DFT results

Q: What does rev-vdW-DF2 give for an ordered monolayer of the thiol C10H5F17S (R-SH → RS* + ½ H2, R = 1H,1H,2H,2H-perfluorodecyl) on bare Ru(0001) (2.65 molecules per nm², 1 per cell) (remark: this kind of calculation missed its lab check; such tilts were far too large)?
A: The tail-group tilt (from surface normal) is 51 deg.

Task: estimate the r2SCAN + T-matrix and Boltzmann transport result for Gd on Ga's site in wurtzite GaN (P63mc) (neutral, averaged over directions) (remark: this method missed its lab check).
Answer: defect concentration for a 10% reduction in lattice thermal conductivity at 300 K 2.8e+18 cm^-3 and defect concentration for a 50% reduction in lattice thermal conductivity at 300 K 5.7e+19 cm^-3